Calculated properties

Co2BiNO6 [Cmcm] by DFT-r2SCAN → highest spin magnetic moment among all atomic sites 2.630 Bohr magnetons